Calculated properties

LiGaMn2O6 (No. 146) was studied in DFT (r2SCAN), where its largest spin moment on one atom equals 2.670 μB.